Computed values

RPBE//rev-vdW-DF2 gives Al(Me-amd)(CH3)2* → Al(CH3)2* + Me-amd* on Al/Sc-terminated Al3Sc(111) (Me-amd: N,N'-dimethylacetamidinate) a TS energy vs. gas-phase reactant of 0.95 eV. r2SCAN+rVV10 with PBEsol's Born charges and ε∞ gives perovskite AgTaO3 (stress-free, space group R-3c, pseudocubic axes a ≤ b ≤ c, single domain at 0 K and fixed strain) (remark: this method missed its lab check; the soft mode is very sensitive to the pseudopotentials) a minimum eigenvalue of the total (electronic + ionic) dielectric tensor of 175, an intermediate principal static relative permittivity of 180 and an ε_static (largest eigenvalue) of 307. ωB97X-D3(BJ) gives gaseous TiMeF3 (name: trifluoro(methyl)titanium) a r(Ti-C) of 2.034 angstrom, a distance between the central Ti atom and a coordinating F atom of 1.755 angstrom, a C–Ti–F valence angle of 106 deg and an angle subtended at Ti by two F atoms of 113 deg. RPBE//r2SCAN+rVV10 gives the etch step (*Ge)2(*SiH)GeH + H(g) → (*Ge)2GeH2 + *SiH• (H• breaking the Ge-Si dimer bond, from the Ge side) on H-terminated Si0.5Ge0.5(100)-(2×1) surface with one H per dimer atom (1.22 nm² surface cell) (remark: not checked against measurements; one random arrangement of the alloy) an energy of the product relative to the separated reactants of -1.01 eV. r2SCAN+rVV10 gives the reaction Si-CH3 + H2 → Si-H + CH4 of one molecule with one Si-CH3 bond in organosilicate glass (SiCOH) with one methyl group to each Si (modelled as Si22C22O33H66) (at one 1.84 Å bond picked as typical, with the attacked Si bonded to 3 O and 1 C, and the leaving C to 3 H and 1 Si at angles of 111°, 111° and 111° to the bond) (remark: this method missed its lab check on reaction energies; the glass is a bond-switching model) a free energy change of the reaction at 25 °C with the by-product evolved as gas and every gaseous species at 1 bar of 0.05 eV, a free energy change of the reaction at 400 °C with the by-product evolved as gas and every gaseous species at 1 bar of 0.01 eV and a free energy change of the reaction at 900 °C with the by-product evolved as gas and every gaseous species at 1 bar of 0.02 eV. CCSD(T) with measured sublimation enthalpies gives the reaction Ru(dmbd)(CO)3(g) + 5/4 CH3OH(g) → Ru(s) + 5/4 dmbd(g) + 3/2 CO2(g) + 5/4 HCHO(g) (dmbd: 2,3-dimethylbutadiene) a change in enthalpy on reaction, ΔH, at 298 K of 0.61 eV. DFT (r2SCAN) predicts that Lu–Si vacancy pair in lutetium monosilicide in Cmcm (remark: this method missed its lab check on diffusion in compounds; a lower path may exist) has a migration barrier along the a axis of 1.92 eV, a sum of defect formation energy and migration barrier along a, stoichiometric crystal at 300 °C of 5.38 eV, an activation energy for migration along [010] of 2.02 eV and a b-axis diffusion activation energy, E_f + Em, stoichiometric crystal at 300 °C of 5.48 eV. CCSD(T)//ωB97X-D3(BJ) gives the gas-phase dissociation GaMe(NHMe) → Ga(NHMe) + CH3 (remark: not checked against measurements) a BDE at 0 K of 1.11 eV. r2SCAN on HSE06 geometries gives P on Si's site in β-Si3N4 in P63/m (charge -2, spin 1/2, about C1 symmetry, nucleus: N with 2 Si at 1.73 Å and 1 P at 1.76 Å, 1.76 Å from the atom with the most spin) (remark: this charge is never the stable one; in a test radical the isotropic part was over 25% off the all-electron value) an isotropic hyperfine parameter A_iso of ¹⁴N of 3.62 MHz and a ¹⁴N dipolar HFCC A_dip (A∥ = A_iso + 2A_dip) of 2.76 MHz. PBEsol with a finer k-mesh on r2SCAN+rVV10 geometries gives (0001)-oriented wurtzite Al0.67Sc0.33N between short-circuited titanium-terminated TiN(111) electrodes (8 cation planes thick, ordered alloy with zigzag chains of the rarer cation, rock-salt TiN strained to fit the film, abrupt single-domain model, with 1/3 N removed for each outermost cation at its top interface, polarized toward the top interface) (remark: not checked against measurements; the electrode is strained by up to 5.6%; includes any change in the interface's reconstruction) an energy change from the stoichiometric interface (relative to N2 at 0 K, uncorrected) of 3.03 eV per N removed. r2SCAN ΔSCF on r2SCAN+rVV10 geometries predicts that an O atom (bonded to H and C) of intact adsorbed acetic acid on bare Si(100), with buckled dimers (p(2×2)) (coverage 0.85 per nm²) has an O 1s core-electron binding energy (CEBE) from the adsorbate-free substrate's vacuum level on a scale anchored to one measured line of 537.20 eV. a collision-limit estimate on r2SCAN-D4//PBE0-D3(BJ) with Lindemann falloff predicts that the gas-phase reaction Co(Me-amd)2 → Co(Me-amd) + Me-amd (Me-amd: N,N'-dimethylacetamidinate) (remark: not checked against measurements; a ground state's spin is unsure) has a log k upper limit (base 10, k in s⁻¹) at 300 °C and 100 Pa N2 of -15.4. r2SCAN ΔSCF on r2SCAN+rVV10 geometries gives an F atom (bonded to Si of the surface; one of 3 alike) of reacted ClF3 (split into Cl (on Si) and 3 × F (on Si)) on NiSi(010) (clean surface, Pnma indexing, b = shortest axis) (adsorbate coverage of 0.89 per nm²) (remark: not checked against measurements; the thin slab distorts; the surface is metastable, as it has a lower form; other products may be lower) a F 1s binding energy plus the adsorbate-free surface's work function, minus the mean 1s binding energy of the inequivalent F atoms bonded to Cl in gaseous ClF3 of -3.61 eV, an initial-state part of the F 1s shift (relative to F bonded to Cl in gaseous ClF3, the mean over its unlike such atoms, after adding the adsorbate-free surface's work function) of -1.57 eV and a final-state (screening) part of the F 1s shift (relative to F bonded to Cl in gaseous ClF3, the mean over its unlike such atoms, after adding the adsorbate-free surface's work function) of -2.04 eV. r2SCAN+rVV10 gives m-phase ZrO2 (P21/c) containing silicon at 6.25% and titanium at 6.25% of all cations (zero pressure, one Zr28Si2Ti2O64 SQS) (remark: the monoclinic phase is strongly distorted) a mean Z* of Si of 4.07 e, a mean Z* of Zr of 5.29 e, a mean Z* of Ti of 5.23 e and a mean Z* of O of -2.61 e. HSE06+rVV10 on r2SCAN+rVV10 geometries predicts that one Cr atom on a free-standing 1H-WSe2 monolayer with an Se tetravacancy, two adjacent sites vacant in both the top and bottom faces (remark: not checked against measurements; assumes that the spin changes freely; leaving the opening costs more) has a through-plane migration barrier across the sheet from the landing site of 1.90 eV. DFT-PBEsol gives Te-substituted HfO2 (monoclinic, P21/c) with a Te cation fraction of 6.25% (zero pressure, one Hf30Te2O64 SQS) (remark: not checked against measurements) an energy relative to the polar orthorhombic Pca2_1 phase of -61.4 meV per formula unit. PBEsol on HSE06 geometries gives a complex of substitutional Mg on the Al site and H in an interstitial position in α-aluminum(III) oxide (charge -1, spin 1/2, about C3 symmetry, nucleus: Al with 6 O at 1.83 to 2.02 Å, 3.65 Å from the atom with the most spin, mean of 3 alike) (remark: this charge is never the stable one; the isotropic part lacks core polarization) a ²⁷Al isotropic hyperfine coupling constant of 4.60 MHz and an axial part b of the aluminum-27 hyperfine interaction (A∥ = A_iso + 2b) of 0.56 MHz. ωB97M-V/SMD//B3LYP-D4 predicts that the aqueous cleavage of the Ti-N bond of Ti(OOH)(OH)2-NHTi(OH)3 (a cluster model of titanium nitride in peroxide) by water (3 further explicit waters, in pure water, hydrolysis) (remark: this method missed its lab check; the metal has fewer neighbors than in many solids, so may react far more easily than its film; the metal may hold too few waters; ωB97M-V's barriers on metals are below measured ones; forms with a further bridge, which can be much lower, were left out) has a gas-phase electronic contribution to the activation free energy at 25 °C of 35.8 kJ mol⁻¹, a continuum solvation component of the Gibbs free energy barrier at 25 °C of -6.7 kJ mol⁻¹, a zero-point component ΔE_ZPE of the Gibbs activation energy at 25 °C of -8.6 kJ mol⁻¹, a thermal enthalpy part of the Gibbs energy barrier at 25 °C of -1.9 kJ mol⁻¹ and an entropic contribution (−TΔS‡) to the Gibbs free energy of activation at 25 °C of 4.6 kJ mol⁻¹. DFT (r2SCAN) predicts that the bcc Ta Σ57 (558)[1-10] symmetric tilt grain boundary (remark: not checked against measurements; may depend on the cell's size) has a work of decohesion to relaxed, pristine free surfaces of 4.83 J m⁻². HSE06 on r2SCAN geometries predicts that a Ga atom (bonded to 4 O; to 5 O without the defect; 2.35 Å from the defect) at an O vacancy holding two H (charge +2; as one H on metal and a hydroxyl; the missing O was bonded to 2 In, 1 Ga and 1 Zn; nearest metals In at 2.1 Å, Zn at 2.2 Å, In at 2.2 Å, Ga at 2.4 Å and Ga at 3.7 Å) in amorphous In-Ga-Zn oxide (In:Ga:Zn = 10:1:1) (remark: such values missed their lab check; a learned potential made the glass) has a gallium-71 quadrupolar coupling C_Q of 18.3 MHz. DFT (r2SCAN) predicts that hexagonal SiC (4H, P6₃mc) containing 7.6×10²⁰ Sn atoms/cm³ in place of 1.56% of the Si atoms (r2SCAN cell dimensions of the dopant-free crystal, periodic neutral dopants, h site 4-fold coordinated by C, local point group 3m, spin-orbit effects excluded) (remark: not checked against measurements; another form is close in energy, and other methods may prefer it) has a number of itinerant carriers in the host bands per dopant of 0.00. PBEsol on rescaled r2SCAN geometries gives the H–vacancy complex in wolfram in Pm-3n (the lowest of the inequivalent W sites, vacancies in equilibrium, under 1 bar of H2, if no compound forms) (remark: not checked against measurements) a log10 of the equilibrium concentration of dissolved H in atoms per host atom at 100 °C of -46.3, a log10 of the equilibrium concentration of dissolved H in atoms per host atom at 400 °C of -26.9 and a log10 of the equilibrium concentration of dissolved H in atoms per host atom at 800 °C of -17.8. r2SCAN+rVV10 gives one Y atom on substrate-free monolayer 1H-WS2 with a W-centred vacancy including three of its first-shell S atoms (cut from the top face) (saddle-point geometry for through-sheet diffusion) a Δz from the sheet mid-plane (positive upward) of -0.76 angstrom, a net Bader charge of Y of 1.74 e, a Hirshfeld magnetic moment of Y of 0.12 μ_B, a total spin moment of the cell of 1 μ_B, a closest Y–S distance of 2.53 angstrom and a closest Y–W distance of 3.15 angstrom. ωB97X-D3(BJ) predicts that the gas-phase abstraction pathway from MoO2I2 + CH3 to MoO2I + CH3I has a transition-state entropy at 298 K and 1 bar (relative to the separated reactants, doublet path) of -118.5 J/(mol K) and a zero-point contribution to the transition-state enthalpy (relative to the separated reactants, doublet path) of 8.1 kJ/mol. CCSD(T) with measured sublimation enthalpies and rev-vdW-DF2's formation energy of the solid gives the reaction 7/3 Al(CH3)3(g) + TiF4(g) → TiAl(s) + 4/3 AlF3(g) + 7/2 C2H6(g) a change in enthalpy on reaction, ΔH, at 298 K of -2.74 eV. ωB97X-D3(BJ) predicts that the reactant complex of the gas-phase ligand exchange Ti(N(CH3)2)2Cl2 + AlH3 → TiH(N(CH3)2)Cl2 + AlH2(N(CH3)2) (spin singlet) has a S_rel (298 K, 1 bar, separated reactants as zero) of -163.4 J/(mol K), an additional inter-reactant Ti–Al bond distance of 2.95 angstrom, a Ti-Al Mayer bond order (extra bond between the reactants) of 0.20, an additional inter-reactant Cl–Al bond distance of 2.24 angstrom, a Cl-Al Mayer bond order (extra bond between the reactants) of 0.69 and a Hirshfeld charge of the first reactant fragment of 0.11 e. rev-vdW-DF2 predicts that substitutional Sb on one Si site 0.4 Å below the Si-terminated TaSi2(10-12) surface has a height h of Sb above the top atoms of the bare surface of 0.10 angstrom, an off-center displacement of Sb of 0.47 angstrom, a minimum Sb–Si interatomic distance of 2.81 angstrom, a minimum Sb–Ta interatomic distance of 2.91 angstrom, a net Bader charge of Sb of -0.29 e and a maximum host-atom displacement Δr_max of 0.05 angstrom. TASK gives a dangling bond on a Si atom back-bonded to three Si atoms, with Cl added, near the interface between Al2O3 and Si(001) (interface 1 (Al2O3 on the upper Si(001) face), 0.9 Å into the Si) (remark: one site in one model; one charge is only metastable; a lower structure may be missing; the passivant also bonds to other atoms; the same calculation in HSE06 missed its lab check) a thermodynamic charge-state transition energy (0/-1) from the top of the silicon valence band of 1.02 eV. B2GP-PLYP-D3(BJ)//ωB97X-D3(BJ) predicts that the gas-phase dissociative ionization e⁻ + W(CF3)Cl5 → W(CF3)Cl4 + Cl⁺ + 2 e⁻ (remark: not checked against measurements) has a minimum energy thermochemically required for the reaction at 0 K of 15.25 eV. r2SCAN+rVV10//rev-vdW-DF2 gives the splitting of surface-bound AlBr into adsorbed aluminum and bromine atoms on Mo(111) (remark: the same calculation in rev-vdW-DF2 missed its lab check) a barrier height from the adsorbed reactant to the transition state of 0.11 eV and a TS energy vs. gas-phase reactant of -4.15 eV. a collision-limit estimate on ωB97M-V//PBE0-D3(BJ) predicts that the gas-phase reaction Hf(vinyl)Cl3 → HfCl3 + vinyl (remark: not checked against measurements) has a common logarithm of an upper bound on the high-pressure-limit rate constant in s⁻¹ at 200 °C of -20.8, a common logarithm of an upper bound on the high-pressure-limit rate constant in s⁻¹ at 300 °C of -14.0 and a common logarithm of an upper bound on the high-pressure-limit rate constant in s⁻¹ at 400 °C of -9.2. CCSD(T)//ωB97X-D3(BJ) gives the gas-phase dissociative ionization e⁻ + AlClBr → AlCl + Br⁺ + 2 e⁻ (remark: not checked against measurements) a minimum energy thermochemically required for the reaction at 0 K of 13.94 eV.